First-principles data

HSE06 on r2SCAN geometries predicts that a Ga atom (bonded to 4 O; 3.20 Å from the defect) at an O vacancy holding one H (charge +1; as H on metal; the missing O was bonded to 2 In, 1 Ga and 1 Zn; nearest metals Ga at 1.6 Å, Zn at 2.1 Å, In at 2.4 Å, In at 2.5 Å and Ga at 3.2 Å) in a-In–Ga–Zn–O with cation ratio In:Ga:Zn = 4:1:1 (remark: such values missed their lab check; a learned potential made the glass) has a quadrupole interaction constant C_Q of the ⁷¹Ga nucleus of 18.1 MHz. r2SCAN predicts that an O atom (bonded to 3 In and 1 Ga; 3.99 Å from the defect) at an O vacancy holding two H (charge 0; as two H on metals; the missing O was bonded to 1 In, 1 Ga and 1 Zn; nearest metals Zn at 1.8 Å, Ga at 2.1 Å, In at 2.6 Å, Ga at 3.1 Å and Ga at 3.2 Å) in a-In–Ga–Zn–O with cation ratio In:Ga:Zn = 1:2:1 (remark: not checked against measurements; a learned potential made the glass; with the core hole its sign may differ) has an O 1s XPS binding energy shift (initial-state approximation) referenced to the mean of all O sites in the defect-free film of 0.02 eV and an initial-state contribution to the O 1s binding energy shift, referenced to the same atom with no defect present of 0.02 eV. HSE06 on r2SCAN geometries gives an O atom (bonded to 2 In and 2 Zn at 1.98 to 2.25 Å) in a-In–Ga–Zn–O with cation ratio In:Ga:Zn = 2:1:3 (defect-free, melt-quenched sample 7) (remark: such values missed their lab check; a learned potential made the glass) a ¹⁷O QCC (C_Q) of 2.55 MHz. harmonic transition-state theory on optB88-vdW//rev-vdW-DF2 predicts that CH3N(C)CH2CH(CH3)O* + O* → CH3N(C)CH2C(CH3)O* + OH* on Ni(111) (remark: the same calculation in rev-vdW-DF2 missed its lab check on barriers) has a log10 of the forward rate constant in site⁻¹ s⁻¹ at 200 °C and unit coverages of -2.8, a log10 of the forward rate constant in site⁻¹ s⁻¹ at 300 °C and unit coverages of 0.0, a log10 of the forward rate constant in site⁻¹ s⁻¹ at 400 °C and unit coverages of 2.1 and a log₁₀(k_−1/s⁻¹), reverse step, per site with θ = 1 for each reacting adsorbate, T = 300 °C of 4.2. r2SCAN predicts that an In atom (bonded to 6 O; 2.92 Å from the defect) at interstitial H (charge +1; as a hydroxyl; nearest metals Zn at 2.4 Å, Ga at 2.5 Å, Zn at 2.5 Å, In at 2.9 Å and In at 3.1 Å) in a-In–Ga–Zn–O with cation ratio In:Ga:Zn = 3:2:1 (remark: not checked against measurements; a learned potential made the glass; without the cell's charged background, about 0.2 eV higher per unit of positive charge; with the core hole its sign may differ) has an In 1s XPS binding energy shift (initial-state approximation) referenced to the mean of all In sites in the defect-free film of -0.20 eV and an initial-state contribution to the In 1s binding energy shift, referenced to the same atom with no defect present of 0.21 eV. r2SCAN predicts that Ni on Os's site in OsAl (Pm-3m) has a QTAIM atomic charge q(Ni) of -0.92 e, a μ(Ni) of 0 μB, a V_rel of -2.4 Å^3, a shortest Ni-Al interatomic distance of 2.59 angstrom and a shortest Ni-Os interatomic distance of 2.99 angstrom. HSE06 gives an In atom (bonded to 5 O at 2.13 to 2.23 Å; 4.7 Å from the defect's centre; 6.1 Å into the amorphous In2O3 from the other interface) at N on O's site with added H (charge +6; 4.6 Å into the amorphous In2O3 from the interface) in a stack of amorphous HfO2 film on amorphous In2O3 (remark: one small model of the interface; includes a wider rearrangement of the stack; an unsure alignment; atoms move off their sites) an In IAO charge (ground state) of 1.27 e. CCSD(T)//ωB97X-D3(BJ) predicts that the gas-phase dissociative ionization e⁻ + Mo(PhEt) → Mo⁺ + PhEt + 2 e⁻ (PhEt: ethylbenzene) (remark: not checked against measurements; some of this molecule's thresholds have a large triples correction) has a thermochemical onset at 0 K of 8.45 eV. PBEsol predicts that ZrN (Fm-3m, cubic) (stretched equally in all directions within (111), thickness unconstrained) has an average biaxial true stress at 0.8% equibiaxial strain of 3.59 GPa, an average biaxial true stress at 2% equibiaxial strain of 8.72 GPa, an average biaxial true stress at 4% equibiaxial strain of 16.9 GPa, an average biaxial true stress at 6% equibiaxial strain of 24.4 GPa, an average biaxial true stress at 8% equibiaxial strain of 30.7 GPa and an average biaxial true stress at 10% equibiaxial strain of 36.1 GPa. r2SCAN+rVV10 predicts that the reaction C-C + HBr → C-Br + H-C of one molecule with one C-C bond in hydrogenated amorphous carbon (a-C:H) with 36% H (modelled as C96H54) (at one 1.58 Å bond picked as typical, with the attacked C bonded to 2 H and 2 C, and the leaving C to 1 H and 3 C at angles of 101°, 106° and 113° to the bond) (remark: the glass is a bond-switching model; the highest of 2 saddles) has a calculated band gap E_g at Γ for the transition structure of 1.31 eV. HSE06 predicts that Si on Hf's site next to Zr on Hf's site in monoclinic HfO2 (P21/c) (charge -1, spin 1/2, about C1 symmetry, nucleus: Hf with 7 O at 2.03 to 2.24 Å, 3.46 Å from the atom with the most spin) has a Voronoi spin population of the atom of 0.009 electrons, an atomic p spin population ρ_p (PAW sphere) of 0.001 electrons and a d-orbital spin population in the atom's PAW sphere of 0.009 electrons. harmonic transition-state theory on RPBE//rev-vdW-DF2 gives the surface reaction N2H4(ads) → 2 NH2(ads) on Rh(211) with CH2CHCH2 preadsorbed at a coverage of 2.8 nm⁻² (simulation cell of 1.07 nm² in the surface plane) (remark: any barrier to entering the layer is left out) a log10 of the reactive sticking coefficient at 300 °C, neglecting site blocking by the layer of -6.3.